First-principles data

crystal	symmetry	method	result
double perovskite Nd2CoMnO6	-	r²SCAN+U	E_form -2.80 eV per atom
rhombohedral Nb6Cr7	R-3m	PBEsol	shear modulus G 59 GPa; Young's modulus 163 GPa
Sc4TiN5	Immm	r2SCAN	D_calc 4.53 g/cm3; energy above the lowest-energy combination of other phases 8 meV atom⁻¹; cohesion energy 6.60 eV per atom; D(E_F) 0.18 per eV per atom
cubic RhPSe	P213	r2SCAN	net magnetization 0.00 μ_B/atom